Calculated properties

Within rev-vdW-DF2, an ordered monolayer of the thiol C6HF5S (R-SH → RS* + H*, R = pentafluorophenyl, H* on a surface anion) on bare GaN(10-10) surface (areal density 4.06 nm⁻², 2-molecule supercell) (remark: this kind of calculation missed its lab check; such changes were mostly too negative) is found to have a vacuum level shift ΔE_vac on coating, excluding band bending of 0.87 eV.
An ordered monolayer of the alkyne C12H5F17 (R-C≡CH → RCC* + ½ H2, R = 1H,1H,2H,2H-perfluorodecyl) on clean nickel (111) surface (areal density 2.75 nm⁻², 1-molecule supercell) was studied in optB88-vdW on rev-vdW-DF2 geometries (remark: this kind of calculation missed its lab check; such changes were mostly too negative; noisy by about 0.05 eV), where its work function shift relative to the uncoated surface equals 0.20 eV.